r²SCAN predicts that the (02-21) surface of FeGa in R-3m (ending in Ga over 2 Ga and, on the other side, ending in 2 Ga over 2 Fe and Fe) has a mean surface energy of 1.60 J/m² and a mean tensile surface stress averaged over directions of 1.1 N/m.
r²SCAN gives a (103)-oriented surface of YPd5Al2 intermetallic in No. 139 (terminated by half a layer of Al over Pd) a mean surface energy of 1.79 J/m² and a mean tensile surface stress averaged over directions of 0.8 N/m.
r²SCAN predicts that a (001)-oriented surface of Sc6Te2Se in No. 12 (terminated by Te over Sc and, on the other side, terminated by Sc over Se) has a mean surface energy of 0.86 J/m² and a mean tensile surface stress averaged over directions of 1.1 N/m.
r²SCAN gives a (011)-oriented surface of NbFe6Al5 intermetallic in No. 71 (terminated by Al over Fe, Al and Fe and, on the other side, terminated by Fe over Al, Fe and Nb) a mean surface energy of 2.26 J/m² and a mean tensile surface stress averaged over directions of 1.5 N/m.
r²SCAN predicts that a (100)-oriented surface of Nb3VO8 (niobium vanadium oxide) in No. 8 (terminated by half a layer of O over Nb and, on the other side, terminated by half a layer of O over O and Nb) has a mean surface energy of 1.06 J/m² and a mean tensile surface stress averaged over directions of 0.5 N/m.
r²SCAN predicts that a (110)-oriented surface of V5Ge3 (vanadium germanide) in No. 140 (terminated by 2 Ge over 2 V and, on the other side, terminated by 2 V over Ge) has a mean surface energy of 2.10 J/m² and a mean tensile surface stress averaged over directions of 1.8 N/m.
r2SCAN+U gives a (001)-oriented surface of Ca2CrHfO6 (calcium chromium hafnium oxide) in No. 14 (terminated by 2 O over CrHf and, on the other side, terminated by O over 2 Ca) a mean surface energy of 1.30 J/m², a filled surface states above valence top of 0.31 eV and a mean tensile surface stress averaged over directions of 1.2 N/m.
r²SCAN predicts that the (0001) surface of GdAuIn in P-62m (ending in Au2In3 over Gd3Au and, on the other side, ending in Gd3Au over Au2In3) has a mean surface energy of 1.25 J/m² and a mean tensile surface stress averaged over directions of 1.0 N/m.
r²SCAN predicts that the (100) surface of CoP3 in Im-3 (ending in P over P and Co and, on the other side, ending in P over Co) has a mean surface energy of 1.49 J/m² and a mean tensile surface stress averaged over directions of -1.1 N/m.
r²SCAN predicts that a (10-11)-oriented surface of Co7Ge4 (cobalt germanide) in No. 187 (terminated by Co over Ge and 2 Co and, on the other side, terminated by Ge over Co) has a mean surface energy of 1.60 J/m² and a mean tensile surface stress averaged over directions of 0.9 N/m.
r2SCAN+rVV10 gives the (0001) surface of 6R-TaSe2 in R3m (ending in Se over Ta, Se and Se and, on the other side, ending in Se over Ta) a mean surface energy of 0.21 J/m², a cleavage energy of 26.2 meV/Å² and a mean tensile surface stress averaged over directions of -0.1 N/m.
r²SCAN predicts that the (110) surface of BaIrO3 in C2/c (ending in half a plane of Ba2Ir2 over O) has a mean surface energy of 0.84 J/m² and a mean tensile surface stress averaged over directions of 0.1 N/m.
r²SCAN predicts that the (0001) surface of Fe3Co4Ge2 in P-3m1 (ending in half a plane of Ge over Co and Fe) has a mean surface energy of 2.27 J/m² and a mean tensile surface stress averaged over directions of 2.0 N/m.
r²SCAN predicts that a (101)-oriented surface of Zr2CuSb3 (zirconium copper antimonide) in No. 115 (terminated by Sb over Cu and, on the other side, terminated by Sb over Sb and Zr) has a mean surface energy of 1.15 J/m² and a mean tensile surface stress averaged over directions of 0.7 N/m.
r2SCAN+rVV10 gives a (001)-oriented surface of bismuth diselenide in No. 12 (terminated by Se over Bi) a mean surface energy of 0.26 J/m² and a mean tensile surface stress averaged over directions of 0.4 N/m.
r²SCAN predicts that a (0001)-oriented surface of SrPdAu4 intermetallic in No. 187 (terminated by 3 Au over SrPdAu and, on the other side, terminated by SrPdAu over 3 Au) has a mean surface energy of 1.08 J/m² and a mean tensile surface stress averaged over directions of 1.3 N/m.
r²SCAN gives a (110)-oriented surface of A15 Nb3Ga in No. 223 (terminated by Ga over Nb and, on the other side, terminated by Nb over Nb and Nb) a mean surface energy of 2.19 J/m² and a mean tensile surface stress averaged over directions of 2.0 N/m.
r2SCAN+rVV10 predicts that a (001)-oriented surface of CuInSiTe4 in No. 82 (terminated by Si over 2 Te and, on the other side, terminated by 2 Te over CuIn) has a mean surface energy of 0.56 J/m², a filled surface states above valence top of 0.29 eV, an empty surface states below conduction bottom of 0.32 eV and a mean tensile surface stress averaged over directions of 0.8 N/m.
r²SCAN gives the (101) surface of EuCu4Al8 in I4/mmm (ending in half a plane of Al over Al and Cu2Al2 and, on the other side, ending in half a plane of Al over EuCu2Al2) a mean surface energy of 1.31 J/m² and a mean tensile surface stress averaged over directions of 1.4 N/m.
r²SCAN predicts that the (100) surface of Ca7Ni4Sn13 in P4/m (ending in Ca over Ca and Sn and, on the other side, ending in Sn over CaSn) has a mean surface energy of 0.80 J/m² and a mean tensile surface stress averaged over directions of 0.8 N/m.
r²SCAN gives a (110)-oriented surface of NiPt3 intermetallic in No. 65 (terminated by 2 Pt over NiPt and, on the other side, terminated by NiPt over 2 Pt) a mean surface energy of 1.73 J/m² and a mean tensile surface stress averaged over directions of 3.6 N/m.
r²SCAN predicts that a (10-11)-oriented surface of Sr2CaAg2Al7 intermetallic in No. 166 (terminated by Ca over Al and, on the other side, terminated by Al over Sr) has a mean surface energy of 0.86 J/m² and a mean tensile surface stress averaged over directions of 0.9 N/m.
r²SCAN gives a (100)-oriented surface of MnPt2Cu intermetallic in No. 123 (terminated by PtCu over MnPt and, on the other side, terminated by MnPt over PtCu) a mean surface energy of 2.03 J/m² and a mean tensile surface stress averaged over directions of 1.8 N/m.
r²SCAN predicts that a (0001)-oriented surface of Sc3Ti5N8 (scandium titanium nitride) in No. 166 (terminated by half a layer of Ti over 4 N) has a mean surface energy of 3.53 J/m² and a mean tensile surface stress averaged over directions of -2.5 N/m.